formula  space group  system  theory  remark  result
gas-phase reaction Ag(hfac)(CNMe) → Ag(hfac) + CNMe  -  CNMe: methyl isocyanide, hfac: hexafluoroacetylacetonato  a collision-limit estimate on ωB97M(2)//PBE0-D3(BJ)  not checked against measurements  log₁₀ of the upper-bound high-pressure-limit rate coefficient in s⁻¹ at 200 °C 0.7; log₁₀ of the upper-bound high-pressure-limit rate coefficient in s⁻¹ at 300 °C 3.5; log₁₀ of the upper-bound high-pressure-limit rate coefficient in s⁻¹ at 400 °C 5.6
a regular Si-Si bond with added F near the interface of SiO2 on Si(001) (model 3)  -  1.6 Å into the Si from interface 1  DFT-r2SCAN  one site in one model; the passivant doesn't stay bonded at the defect; the defect moves or rebonds away from this site; not checked against measurements  passivation reaction energy ΔEr (products minus reactants, F₂ molecules as the atom reservoir, EF at mid-gap of Si) -3.71 eV; ΔE_rxn for passivation (HF in, 1/2 H₂ out, EF at Si midgap, neg. = exothermic) -0.90 eV
O₃ adsorbed on Ge(100)-(2×1) with one OH and one H per dimer, all OH on the same side of the row  -  coverage 0.78 per nm², intact  RPBE-D3//r²SCAN+rVV10  not checked against measurements; at best metastable, as a reacted form is lower in r2SCAN+rVV10; a bond of the surface opens  adsorption energy (negative if bound) -0.94 eV
InGaZnO₄ (indium gallium zinc oxide)  #10  W_In–V_In pair, Ga and Zn ordered in rows, charge +2, spin 1, on the In site with 6 O at a mean 2.19 Å and the In site with 6 O at a mean 2.19 Å, about C2 symmetry, nucleus: W with 6 O at 1.80 to 2.07 Å, part of the defect, 5.2 Å from the atom with the most spin  DD-PBE0 on HSE06 geometries  -  net spin within the atom's Voronoi cell 0.000 electrons
the reaction BCl3* → BCl2* + Cl* on Cu(111)  -  -  non-spin-polarized r²SCAN+rVV10//rev-vdW-DF2  the same calculation in rev-vdW-DF2 missed its lab check; these minima needn't be the lowest  intrinsic forward barrier from the minimum immediately before the transition state 0.176 eV; transition-state energy relative to the local minimum just after it on the reaction path 0.439 eV
α-AlF₃ (11-20)  -  reaction Al* + F* + CH4(g) → Al(CH3)* + HF(g) at a top Al atom (originally bonded to 5 F), 1.39 nm² cell  rev-vdW-DF2//r²SCAN+rVV10  not checked against measurements  ligand-uptake reaction energy 1.75 eV
decomposition of chemisorbed or physisorbed CH₂CHCH to surface-bound CHCHCH and H on Al/Co-terminated CoAl(110)  -  -  optB88-vdW//rev-vdW-DF2  not checked against measurements  surface reaction energy ΔE, each adsorbate in its own cell -0.18 eV
zinc-blende InP  F-43m  Si migration by the interstitial mechanism, path: the lowest for long-range travel, charge +2  DFT-r2SCAN  a rival form or path lies close; this method missed its lab check  pressure derivative of the migration barrier, dE_m/dP 8.5 Å3; dE_m/dε for in-plane biaxial strain, (001) plane (ε > 0 in tension, min. over orientations) -72 meV/%; dE_m/dε for in-plane biaxial strain, (001) plane (ε > 0 in tension, max. over orientations) 6 meV/%; smallest signed change in migration barrier per unit tensile strain over all orientations, uniaxial stress along [110] -72 meV/%; upper limit over orientations of the slope of hopping barrier versus tensile strain, uniaxial loading along [110] 70 meV/%
H-capped Si₀.₅Ge₀.₅(100)-(2×1) (one H per dimer atom) after uptake of 4.9 HCl per nm²  -  1.23 nm² cell  rev-vdW-DF2//r²SCAN+rVV10  a rebuilt layer, which a real surface needn't reach; one random arrangement of the alloy; r2SCAN+rVV10 missed its lab check on level shifts  ΔV_vac relative to the unmodified surface, referenced to the bulk-like potential in the slab interior 0.56 eV
amorphous Al₂SiO₅ network  -  one triplet O2 molecule, at one cell's lowest site, centred 2.39 Å from the nearest atom of the undisturbed glass, closest contact O to O 2.55 Å  rev-vdW-DF2 on r²SCAN+rVV10 geometries  not checked against measurements; a learned potential made the glass; the search can miss sites where the gas takes an electron or reacts  insertion energy (from the gas phase, negative when bound) 0.53 eV
bare Ir(111) surface  -  C atom (bonded to 3 C, and to Ir of the surface) of intact adsorbed (1,3-cyclohexadiene)(methylcyclopentadienyl)iridium, coverage 0.98 per nm²  RPBE ΔSCF on r²SCAN+rVV10 geometries  not checked against measurements; partly dissociated, with a bond stretched by over 18%  core-level C 1s binding-energy shift (relative to C bonded to 3 C and Ir in gaseous Ir(MeCp)(chd), after adding the adsorbate-free surface's work function) -0.45 eV
the gas-phase reaction Si(CH3)3(NHSi(CH3)3) + SiH(OSiH3)3 → SiH(CH3)3 + Si(CH3)3(NHSi(OSiH3)3)  -  second reactant: a molecular model of a hydride; surface modeled: silica  ωB97M-V//ωB97X-D3(BJ)  not checked against measurements  ΔHr(T = 298 K) -22.7 kJ mol⁻¹; ΔG of reaction at 100 °C and 1 bar -19.6 kJ mol⁻¹; ΔG of reaction at 200 °C and 1 bar -18.5 kJ mol⁻¹; ΔG of reaction at 300 °C and 1 bar -17.3 kJ mol⁻¹; ΔG of reaction at 400 °C and 1 bar -16.0 kJ mol⁻¹
PH_ads → H_ads + P_ads on Mo₃Si(110), Si-terminated  -  -  RPBE//rev-vdW-DF2  not checked against measurements  surface reaction energy ΔE, each adsorbate in its own cell -0.01 eV
perovskite SrTiO3 with 1 Ba for Sr in 4 formula units  -  (110) film at 0% biaxial strain, space group Pm, pseudocubic axes a ≤ b  DFT (LDA)  the same calculation in PBEsol on the r2SCAN+rVV10 structure missed its lab check; for one orientation of the dopants; its symmetry isn't settled  optical dielectric constant along the a axis 6.32; ε∞ along b 6.32; ε∞ (E ∥ c) 6.34
Si(100)-(2×1) with every dimer capped by one OH and one H, the OH groups aligned on one side of the row  -  C atom (bonded to 2 H, C and Ga; one of 3 alike) of intact adsorbed GaEt3, coverage 0.85 per nm²  r²SCAN+rVV10  -  length of the shortest carbon–hydrogen bond 1.09 Å; longest C–H bond length 1.10 Å; d_C-C 1.53 Å; bond length d(C-Ga) 1.99 Å; height h above the top non-H atom of the adsorbate-free slab 1.1 Å
anatase TiO2  I41/amd  Cu on Ti's site, charge -2, spin 1/2, about C2v symmetry  PBEsol on HSE06 geometries  -  total spin population on the Cu atoms 0.60 electrons; total spin population on the O atoms 0.33 electrons; total spin population on the Ti atoms 0.06 electrons